P42/nmc Hf0.5Zr0.5O2 containing 3.12 cation% Ge and non-compensating O vacancies on 3.12% of the O sublattice, stress-free, one quasi-random Zr16Hf15GeO62 cell by r2SCAN+rVV10 → crystallographic density 8.112 g cm⁻³, effective polar vibrational mode frequency 182 1/cm
Sc/Mo co-doped tetragonal ZrO2 (P42/nmc) with 6.25% Sc and 3.12% Mo on the cation sites, stress-free, one quasi-random Zr29Sc2MoO64 cell by r2SCAN+rVV10 → crystallographic density 5.972 g cm⁻³, effective polar vibrational mode frequency 225 1/cm
bulk solid Re(C5H5)(CO)3, molecular crystal, space group P21/c, 4 formula units per primitive cell, hypothetical packing copied from the Mn analogue by rev-vdW-DF2 → dens. 2.753 g cm⁻³, lattice parameter along the unique axis 7.059 Å, lowest zone-centre optical phonon wavenumber 19 1/cm
Sb-doped wurtzite AlN with Sb on 4.17% of cation sites, stress-free, one quasi-random Al46Sb2N48 cell by r2SCAN+rVV10 → crystallographic density 3.510 g cm⁻³, effective polar phonon frequency (⊥ c) 651 1/cm, effective polar optical phonon frequency parallel to the c axis 549 1/cm
rhodium aluminide [#221], anti-site disordering, long-range order parameter 0.00, where 1 is ordered and 0 random by DFT (PBEsol) (remark: the lattice partly rebuilt itself on relaxing; a cell changed shape, which a film might not allow; not fully relaxed) → volumetric mass density 7.63 g cm⁻³, volumetric strain with respect to the ideal crystal with an equal number of sites (error bar of at least 0.5 percentage points) 7.8 %
polar Pca2₁ phase of ZrO2 with 6.25 cat.% Y and 6.25 cat.% Ta, (001) film at -2% biaxial strain, one quasi-random Zr28Y2Ta2O64 cell by r2SCAN+rVV10 → crystallographic density 6.452 g cm⁻³, effective polar vibrational mode frequency 320 1/cm
Gd-doped wurtzite AlN with Gd on 8.33% of cation sites, (0001) film at +3% biaxial strain, one quasi-random Al44Gd4N48 cell by r2SCAN+rVV10 → crystallographic density 3.789 g cm⁻³, effective polar phonon frequency (⊥ c) 584 1/cm, effective polar optical phonon frequency parallel to the c axis 531 1/cm
tetragonal (P42/nmc) ZrO2 with Sr on 6.25% of the cation sites and compensating vacancies on 3.12% of the O sites, clamped to the polar phase's (001) plane at 0% biaxial strain, in its own lowest orientation, one quasi-random Zr30Sr2O62 cell by r2SCAN+rVV10 (remark: the tetragonal cell is distorted, and is tetragonal only on average) → crystallographic density 5.892 g cm⁻³, effective polar vibrational mode frequency 235 1/cm
polar orthorhombic (Pca21) ZrO2 with Ti on 12.5% of the cation sites, (111) film at +2% biaxial strain, one quasi-random Zr28Ti4O64 cell by r2SCAN+rVV10 (remark: the polar phase is strongly distorted) → crystallographic density 5.719 g cm⁻³, effective polar vibrational mode frequency 257 1/cm
wurtzite GaN with La on 8.33% of the cation sites, (0001) film at -1% biaxial strain, one quasi-random Ga44La4N48 cell by r2SCAN+rVV10 → crystallographic density 6.283 g cm⁻³, effective polar phonon frequency (⊥ c) 513 1/cm, effective polar optical phonon frequency parallel to the c axis 484 1/cm
glassy Ti37Al27C36, without spin by PBEsol on rescaled r2SCAN cells (remark: not checked against measurements; a learned potential made the glass) → mass-to-volume ratio 3.96 g cm⁻³
Hf0.5Zr0.5O2 (Pca2₁), (101) film at 0% biaxial strain, one quasi-random Hf16Zr16O64 cell by r2SCAN+rVV10 → crystallographic density 8.274 g cm⁻³, effective polar vibrational mode frequency 310 1/cm
Ba-doped m-HfO2 (P21/c), 3.12 cat% Ba, with 1.56% compensating O vacancies, stress-free, one quasi-random Hf31BaO63 cell by r2SCAN+rVV10 → crystallographic density 10.048 g cm⁻³, effective polar vibrational mode frequency 338 1/cm
solid Ni(C13H14) (C13H14 has SMILES c1c[cH-]c(CCCc2ccc[cH-]2)c1), molecular crystal, space group P21/c, 4 formula units per primitive cell by rev-vdW-DF2 → dens. 1.546 g cm⁻³, lattice parameter along the unique axis 7.513 Å
tetragonal (P42/nmc) ZrO2 with Y on 6.25% of the cation sites and compensating vacancies on 1.56% of the O sites, clamped to the polar phase's (001) plane at +1% biaxial strain, in its own lowest orientation, one quasi-random Zr30Y2O63 cell by r2SCAN+rVV10 → crystallographic density 5.871 g cm⁻³, effective polar vibrational mode frequency 184 1/cm
Y-doped wurtzite Al0.67Sc0.33N with Y on 8.33% of cation sites, (0001) film at -3% biaxial strain, one quasi-random Al28Sc16Y4N48 cell by r2SCAN+rVV10 → crystallographic density 3.689 g cm⁻³, effective polar phonon frequency (⊥ c) 597 1/cm, effective polar optical phonon frequency parallel to the c axis 507 1/cm